## Mn solute at the Σ3 (111)[1-10] STGB in fcc Rh, optimal segregation site, A = 0.75 nm² per solute atom
r2SCAN results
shortest Mn-Rh distance from the solute: 2.68 Å
Bader charge of the Mn solute: 0.90 e
Hirshfeld magnetic moment of the Mn solute: 3.63 μB
Voronoi volume of the Mn solute: 13.6 Å³

## Mn at the Rh(111)/TiN(111) coincidence interface with Ti-terminated TiN, optimal segregation site, A = 1.00 nm² per solute, coincidence lattice of 16:13 surface meshes, azimuthal rotation 13.9°, TiN strained by -0.4% and -0.4%
r2SCAN results
remark: an idealized interface, with no sites tried inside the TiN
shortest Mn-Rh distance from the solute: 2.66 Å
Bader charge of the Mn solute: 0.89 e
Hirshfeld magnetic moment of the Mn solute: 3.74 μB
Voronoi volume of the Mn solute: 13.9 Å³